Calculated properties

vdW-DF-C09 gives InGaNSb (112̄0) (P3m1) (thickness t = 3.9 Å) (remark: doubtful: it includes the strain energy of another functional's geometry) a surface energy γ of 0.4 J/m².